crystal	space group	case	method	remark	result
Na$_4$CdAs$_2$	R$\bar{3}$m	(0001) in-plane biaxial strain of +2.4%	HSE06 hybrid DFT	-	electron effective mass 0.17 electron masses
Fe2Ga2Se5	P-3m1	on the lattice of Fe2Ga2S5	BEEF-vdW	-	magnetic moment 0.67 μB per atom
Rh$_4$Cu$_2$In$_2$BC	I4/mmm	-	HSE06 hybrid DFT	-	computed band gap 0.00 eV
Ti$_4$MnCu	P4/mmm	-	PET-OMat-S (machine-learned potential)	-	volume 15.0 Å³ per atom
Mn$_2$CoGe	P4/mmm	(001) in-plane biaxial strain of -1.5%	DFT (PBEsol)	-	strain normal to the (001) plane 1.516 %
Cd$_3$Al$_2$O$_6$	R3m	-	DFT (PBEsol)	without LO-TO splitting	highest zone-center phonon 661 cm⁻¹
NaGeBiTe$_3$	P3m1	+2% strain applied along the [0001] axis	DFT (PBEsol)	-	hole mass (harmonic mean over directions) 0.396 m_e; energy relative to the unstrained cell 1.290 meV/atom; uniaxial stress, positive in tension 0.756 GPa
TiNbMoCu	Pmmm	(001) in-plane biaxial strain of +1.5%	DFT-LDA	-	density of states within about 0.4 eV of the Fermi level 0.908 states/eV per atom
TaW$_5$Re	Fmm2	-	HSE06 hybrid DFT	-	density of states within about 0.2 eV of the Fermi level 0.430 states/eV per atom
RhLi$_7$	Fm$\bar{3}$m	-	RPA@r2SCAN	doubtful: it includes the strain energy of another functional's geometry	formation energy 0.01 eV per atom
ordered Sn$_{0.5}$Ge$_{0.5}$Se$_{0.125}$S$_{0.125}$Te$_{0.75}$	P$\bar{1}$	(001) in-plane biaxial strain of +2.4%	PET-MAD-S 1.6 (machine-learned potential)	-	volume 29.2 Å³ per atom
orthorhombic iridium monosilicide	-	+3% strain applied along the [010] axis	DFT (PBEsol)	-	computed band gap 0.00 eV
CaSnF6	Fm-3m	-	HSE06 hybrid DFT	doubtful: it includes the strain energy of another functional's geometry	formation energy -3.21 eV per atom
ScLiIn$_2$	P4/mmm	-	r2SCAN meta-GGA	-	density of states within about 0.2 eV of the Fermi level 0.375 states/eV per atom; mean Fermi velocity 6.685 10⁵ m/s
Cd$_3$STe$_2$	Imm2	(001) in-plane biaxial strain of -2%	Stillinger-Weber (force field)	-	energy relative to the unstrained cell 5.443 meV/atom; mean in-plane stress, positive in tension -1.421 GPa
cubic perovskite PbVO$_3$	-	-	DFT-LDA	-	density of states within about 0.2 eV of the Fermi level 0.361 states/eV per atom; spin polarisation near the Fermi level 11.95 %
RuRh	P-3m1	+2% uniaxial strain along [11-20]	r2SCAN meta-GGA	-	density of states within about 0.2 eV of the Fermi level 1.178 states/eV per atom; energy relative to the unstrained cell 6.700 meV/atom; uniaxial stress, positive in tension 7.899 GPa
Mn$_3$B$_7$O$_{13}$Br	F$\bar{4}$3c	++− spin pattern	r2SCAN meta-GGA	-	largest spin moment on one atom 4.173 μB; energy relative to the parallel start 0.211 meV per Mn atom
PtCo3Pd	Imm2	-	HISS	-	computed band gap 0.00 eV
CSe2	Pa-3	-	vdW-DF2	-	electron effective mass 2.14 electron masses
RuPtP	F$\bar{4}$3m	-	WC	-	computed band gap 0.00 eV
Pt$_2$Ag$_3$	I4/mmm	-	DFT (PBEsol)	-	bulk modulus 175 GPa
Ni$_5$Si	Cmmm	ferromagnetic order	DFT (PBEsol)	-	volume 10.3 Å³ per atom
Ge₃SSeTe	C2/c	-	SevenNet-0 (machine-learned potential)	-	formation energy -0.14 eV per atom